DFT results

Q: What does G₀W₀@r²SCAN + r²SCAN relaxation energies give for a N_i center in tetragonal PbTiO3 (remark: a lower state may be missing; the host's gap is unsure; not converged with the cell's size; not checked against measurements)?
A: The transition level above valence band (0/-1) is 1.72 eV.

Task: estimate the r²SCAN+rVV10 with spin–orbit coupling result for Mg on Mo's site in free-standing monolayer 2H-MoTe2 (remark: its spin or shape changed in this method; such values missed their lab check).
Answer: transition level above valence band (+1/0) -0.23 eV, transition level below conduction band (+1/0) 1.27 eV and transition level relative to the vacuum level (+1/0) -5.17 eV

Q: What does HISS give for a Hf_i center in monoclinic HfO2 (space group P2_1/c) (overall spin moment 0 μB when the defect charge is +4, 1 μB when it is +3) (remark: an unsure charge correction; this method missed its lab check)?
A: The transition level above valence band (+4/+3) is 3.85 eV and the transition level below conduction band (+4/+3) is 2.73 eV.

Task: estimate the HSE06 result for NO on Se's site in free-standing monolayer 2H-WSe2 (remark: such values missed their lab check).
Answer: transition level above valence band (0/-1) 1.16 eV, transition level below conduction band (0/-1) 0.91 eV and transition level relative to the vacuum level (0/-1) -4.31 eV

Q: What does r2SCAN give for Cr on Ga's site in β-Ga2O3 (space group C2/m) (on the Ga site with 6 O neighbours at a mean 2.00 Å, net spin 2 μB at charge +1 and 3 μB at charge 0) (remark: this method missed its lab check)?
A: The transition level above valence band (+1/0) is 0.80 eV and the transition level below conduction band (+1/0) is 2.22 eV.

In the lab, Ge (Fd-3m) shows a defect level above the valence band of 0.58 eV (for Ag, 300 K, acceptor) and a defect level below the conduction band of 0.29 eV (for Ag, acceptor).
Q: What does DD-RSH-CAM give for Ag on Ge's site in diamond-cubic Ge (space group Fd-3m) (remark: an unsure finite-size correction; spin-orbit coupling matters here, and is left out; less sure for a partly filled d or f shell; this method missed its lab check)?
A: The transition level above valence band (0/-1) is 0.33 eV and the transition level below conduction band (0/-1) is 0.38 eV.

Q: What does HSE06 give for interstitial Co in ScAl7N8 (space group Cm) (an ordered alloy) (remark: a lower state may be missing; less sure for a partly filled d or f shell; the host's gap may be too narrow; this method missed its lab check)?
A: The transition level above valence band (+3/+2) is 0.95 eV, the transition level below conduction band (+3/+2) is 4.43 eV, the transition level above valence band (+2/+1) is 1.95 eV, the transition level below conduction band (+2/+1) is 3.43 eV, the transition level above valence band (+1/0) is 3.86 eV and the transition level below conduction band (+1/0) is 1.52 eV.

Task: estimate the DD-RSH-CAM result for a B_Se center in wurtzite CdSe (space group P6_3mc) (remark: spin-orbit coupling matters here, and is left out).
Answer: transition level above valence band (+3/0) 1.26 eV, transition level below conduction band (+3/0) 0.84 eV, transition level above valence band (0/-1) 1.55 eV and transition level below conduction band (0/-1) 0.56 eV

Task: estimate the G₀W₀@r²SCAN + r²SCAN relaxation energies result for B on N's site in Si2CN4 (space group Aea2) (on the 8b site with 1 C neighbours at a mean 1.21 Å) (remark: the carriers may be the host's own; a charge may not be stable; the host's gap may be too narrow; not converged with the cell's size; not checked against measurements).
Answer: transition level above valence band (-1/-2) 5.62 eV

Q: What does HSE06 give for interstitial Cu in α-TeO2 (space group P41212) (remark: a lower state may be missing; less sure for a partly filled d or f shell; the host's gap may be too narrow; this method missed its lab check)?
A: The transition level above valence band (+2/+1) is 1.57 eV, the transition level below conduction band (+2/+1) is 2.63 eV, the transition level above valence band (+1/-1) is 2.87 eV and the transition level below conduction band (+1/-1) is 1.34 eV.

Q: What does DD-RSH-CAM give for a Mn_i center in zincblende Ge0.5Si0.5 (remark: a lower state may be missing; a less sure level; less sure for a partly filled d or f shell; this method missed its lab check)?
A: The transition level above valence band (+2/+1) is 0.73 eV and the transition level below conduction band (+2/+1) is 0.28 eV.

Task: estimate the HSE06 result for a Ni_i center in 4H-SiC (overall spin moment 1 μB when the defect charge is +1, 0 μB when it is 0).
Answer: transition level above valence band (+1/0) 0.70 eV and transition level below conduction band (+1/0) 2.44 eV

Q: What does rev-vdW-DF2 give for a single Zr-for-N substitution in a free-standing monolayer of beta-ZrNCl (remark: the same atoms are lower as another defect; such values missed their lab check)?
A: The transition level above valence band (+2/+1) is 0.69 eV, the transition level below conduction band (+2/+1) is 1.22 eV and the transition level relative to the vacuum level (+2/+1) is -6.19 eV.

Task: estimate the G₀W₀@r²SCAN + r²SCAN+rVV10 relaxation energies result for a Ge_S center in wurtzite CdS (remark: an unsure finite-size correction; not converged with the cell's size; not checked against measurements).
Answer: transition level above valence band (+4/+2) 0.74 eV

Task: estimate the HSE06 result for Sb on N's site in β-Si3N4 (space group P63/m) (on the N site with 3 Si neighbours at a mean 1.74 Å, net spin 0 μB at charge +4 and 1 μB at charge +3) (remark: it has rearranged away from the named sites; an unsure charge correction).
Answer: transition level above valence band (+4/+3) 0.09 eV and transition level below conduction band (+4/+3) 5.68 eV

Q: What does rev-vdW-DF2 give for an adatom of Ni on free-standing monolayer h-BN (remark: such values missed their lab check)?
A: The transition level above valence band (+1/0) is 0.25 eV, the transition level relative to the vacuum level (+1/0) is -5.72 eV, the transition level above valence band (0/-1) is 3.86 eV and the transition level relative to the vacuum level (0/-1) is -2.12 eV.

Q: What does HSE06 give for an As_O center in wurtzite BeO (space group P6_3mc) (remark: an unsure finite-size correction; the host's gap may be too narrow; not checked against measurements)?
A: The transition level above valence band (+5/+3) is 2.18 eV and the transition level below conduction band (+5/+3) is 7.38 eV.

Task: estimate the r²SCAN+rVV10 with HSE06 band edges result for an Al_Ge center in alpha-GeTe (remark: spin-orbit coupling matters here, and is left out; a charge may not be stable; this method missed its lab check).
Answer: transition level above valence band (+1/0) 0.21 eV, transition level below conduction band (+1/0) 0.51 eV, transition level above valence band (0/-1) 0.41 eV and transition level below conduction band (0/-1) 0.31 eV

Task: estimate the HSE06 result for V_Ga-H_i in CuAu-type In0.5Ga0.5As (ordered alloy, lowest-energy configuration for each charge state) (remark: not checked against measurements).
Answer: transition level above valence band (-1/-2) 0.34 eV, pressure coefficient of the transition level's height above the valence band (-1/-2) -17 meV/GPa and pressure coefficient of the transition level's depth below the conduction band (-1/-2) 121 meV/GPa

Q: What does dielectric-dependent range-separated hybrid r²SCAN give for Cu adatom on free-standing monolayer 2H-MoS2 (remark: such values missed their lab check)?
A: The transition level above valence band (+1/0) is 1.78 eV, the transition level below conduction band (+1/0) is 0.98 eV and the transition level relative to the vacuum level (+1/0) is -4.88 eV.

Task: estimate the r²SCAN with HSE06 band edges result for a Fe_In center in InN (remark: an unsure finite-size correction; less sure for a partly filled d or f shell; this method missed its lab check).
Answer: transition level above valence band (+1/0) 0.44 eV and transition level below conduction band (+1/0) 0.24 eV

Task: estimate the HSE06 result for interstitial Mn in C (space group Fd-3m) (remark: a lower state may be missing; less sure for a partly filled d or f shell; a charge may not be stable; the host's gap may be too narrow; this method missed its lab check).
Answer: transition level above valence band (-1/-2) 5.27 eV and transition level below conduction band (-1/-2) 0.02 eV

Task: estimate the r²SCAN with HSE06 band edges + a polaron self-interaction correction result for Sb on Nb's site in ferroelectric LiNbO3 (space group R3c) (remark: the host's gap is unsure; the carriers probably lie mostly on the host's atoms).
Answer: transition level above valence band (+1/0) 1.00 eV and transition level below conduction band (+1/0) 4.03 eV

Q: What does DD-RSH-CAM give for a Sr_Ga center in GaAs (remark: spin-orbit coupling matters here, and is left out; a lower state may be missing; this method missed its lab check)?
A: The transition level above valence band (0/-1) is 0.59 eV and the transition level below conduction band (0/-1) is 0.98 eV.